Simulation summary

Ba2Ti2GeO8 (Cmm2) by DFT (r2SCAN) => high-frequency relative permittivity 3.43, frequency of the lowest-lying optic mode at the zone centre -13 1/cm, highest zone-centre phonon wavenumber with the longitudinal-optical (LO) correction 938 1/cm
Rb2MnZr3O2F12 (Imm2) by PBEsol+U => high-frequency relative permittivity 2.81, lowest optical phonon frequency 23 1/cm, highest zone-centre phonon wavenumber with the longitudinal-optical (LO) correction 777 1/cm, maximum principal value of the zirconium Born effective charge tensor 7.92 e, largest principal refractive index 1.83
La2Ga3AlN6 (P1) by DFT (r2SCAN) => high-frequency relative permittivity 6.13, frequency of the lowest-lying optic mode at the zone centre 93 1/cm, highest zone-centre phonon wavenumber with the longitudinal-optical (LO) correction 755 1/cm, average polar-mode frequency ⟨ω⟩ 190 1/cm
Ca5Ti4O13 (Cmc21) by DFT (r2SCAN) => high-frequency relative permittivity 5.19, frequency of the lowest-lying optic mode at the zone centre 45 1/cm, highest zone-centre phonon wavenumber with the longitudinal-optical (LO) correction 810 1/cm, average polar-mode frequency ⟨ω⟩ 54 1/cm
BaTa6O16 (Amm2) by r²SCANh => high-frequency relative permittivity 4.74, frequency of the lowest-lying optic mode at the zone centre -57 1/cm, highest zone-centre phonon wavenumber with the longitudinal-optical (LO) correction 969 1/cm
Bi3NbO7 (P-1) by hybrid DFT (HSE06) => high-frequency relative permittivity 5.54, frequency of the lowest-lying optic mode at the zone centre -97 1/cm, highest zone-centre phonon wavenumber with the longitudinal-optical (LO) correction 825 1/cm
CuTiNbO5 (P2_1) by hybrid DFT (HSE06) => high-frequency relative permittivity 4.42, frequency of the lowest-lying optic mode at the zone centre 65 1/cm, highest zone-centre phonon wavenumber with the longitudinal-optical (LO) correction 997 1/cm
YNb3O6 (P6322) by DFT (r2SCAN) => high-frequency relative permittivity 8.31, frequency of the lowest-lying optic mode at the zone centre 76 1/cm, highest zone-centre phonon wavenumber with the longitudinal-optical (LO) correction 716 1/cm
SrAl2O(BO3)2 (R32) by DFT (r2SCAN) => high-frequency relative permittivity 2.37, frequency of the lowest-lying optic mode at the zone centre 27 1/cm, highest zone-centre phonon wavenumber with the longitudinal-optical (LO) correction 1407 1/cm
BiCoO(PO4) (P2_1/c) by HSE06, on the structure from r²SCAN+U => high-frequency relative permittivity 3.69
KLiSn2Te3 (P6_3/mmc) by r²SCANh => high-frequency relative permittivity 9.59, frequency of the lowest-lying optic mode at the zone centre 22 1/cm, highest zone-centre phonon wavenumber with the longitudinal-optical (LO) correction 379 1/cm
NaGaTe2 (Pmc2_1) by DFT (r2SCAN) => high-frequency relative permittivity 5.81, frequency of the lowest-lying optic mode at the zone centre 15 1/cm, highest zone-centre phonon wavenumber with the longitudinal-optical (LO) correction 243 1/cm, average polar-mode frequency ⟨ω⟩ 158 1/cm
PaO2Br (Cmcm) by DFT (r2SCAN) => high-frequency relative permittivity 4.33, frequency of the lowest-lying optic mode at the zone centre 37 1/cm, highest zone-centre phonon wavenumber with the longitudinal-optical (LO) correction 774 1/cm, average polar-mode frequency ⟨ω⟩ 166 1/cm
Rb4Mn3ZrO2F10 (P4/mmm) by PBEsol+U => high-frequency relative permittivity 2.84, frequency of the lowest-lying optic mode at the zone centre 44 1/cm, highest zone-centre phonon wavenumber with the longitudinal-optical (LO) correction 547 1/cm, maximum principal value of the zirconium Born effective charge tensor 7.07 e, largest principal refractive index 1.72
YCrWO6 (P312) by HSE06, on the structure from r²SCAN => high-frequency relative permittivity 4.38
V2O5 (C2) by DFT (r2SCAN) => high-frequency relative permittivity 6.98; vs experimental value: V2O5 (Pmmn): electronic permittivity 4